{"formula": "Ba₅Gd₈Co₄O₂₁", "sg": "I4/m", "xc": "r2SCAN+U", "Curie–Weiss temperature [K]": -25}
{"formula": "C₁₂H₁₂GdNaO₁₂", "sg": "C222₁", "xc": "r2SCAN+rVV10", "Curie–Weiss temperature [K]": -0.37}